Task: estimate the PET-OMat-S (machine-learned potential) result for Cu2Ni3Sn2 (#8) (+3% [100]/[010] shear strain).
Answer: strain energy E_s 1.015 meV/atom and shear stress component 0.678 GPa

Q: What does SevenNet-l3i5 (machine-learned potential) give for BaPbSn2O6 (#25) (-4.5% equibiaxial strain in (010), other strain components zero)?
A: The strain energy E_s is 65.66 meV/atom and the average of the two in-plane principal stresses (tension taken as positive) is -18.23 GPa.

Task: estimate the DFT-LDA result for FePt4Zn (#123) (biaxially strained by -4.5% in the (001) plane).
Answer: strain energy E_s 70.35 meV/atom and average of the two in-plane principal stresses (tension taken as positive) -19.81 GPa

Task: estimate the PET-OMat-S (machine-learned potential) result for MnCoPd2Ni2 (#10) (-0.75% strain applied along the [010] axis).
Answer: strain energy E_s 0.398 meV/atom and uniaxial stress (tension positive) -1.338 GPa

Q: What does AM05 give for InBr (#63) (-4.5% equibiaxial strain in (010), other strain components zero)?
A: The strain energy E_s is 20.30 meV/atom and the average of the two in-plane principal stresses (tension taken as positive) is -2.541 GPa.

Task: estimate the rSCAN result for B11 TiAu (biaxially strained by -2% in the (001) plane) (remark: doubtful).
Answer: strain energy E_s 6.495 meV/atom

Q: What does GGA-PBEsol give for a free-standing 2D crystal of ZnCl2 (both in-plane lattice constants changed by +0.75%)?
A: The strain energy E_s is 0.099 meV/atom and the average in-plane stress σ_2D (+ tensile, − compressive) is 0.457 N/m.

Q: What does PET-OMat-S (machine-learned potential) give for PdTe5 (#12) (biaxially strained by +2% in the (001) plane)?
A: The strain energy E_s is 2.754 meV/atom and the average of the two in-plane principal stresses (tension taken as positive) is 0.662 GPa.